Simulation summary

rSCAN predicts that a 2D sheet of S1 Se3 W2 (remark: doubtful) has an ionization potential (IP) of 5.63 eV.
PBEsol predicts that a 2D sheet of Sb2 Te3 has an ionization potential (IP) of 4.86 eV.
HSE06@PBE gives a sheet of Sb2SSeI2 (-3% biaxial strain in its plane) (remark: doubtful: the step to a band edge, which was taken from another method's bands, may not hold here) an ionization potential (IP) of 6.44 eV.
PBE predicts that a 2D sheet of Br1 O3 has an ionization potential (IP) of 8.13 eV.
PW91 gives a 2D sheet of O1 Pb1 an ionization potential (IP) of 4.35 eV.
LDA predicts that a 2D sheet of Hf1 S1 Se1 has an ionization potential (IP) of 6.01 eV.
HSE06 gives a 2D sheet of S3 Sb2 (in-plane ε$_{xx}$ = ε$_{yy}$ = -2%) an ionization potential (IP) of 6.54 eV.
PBE predicts that a 2D sheet of Se2 W1 has an ionization potential (IP) of 5.06 eV.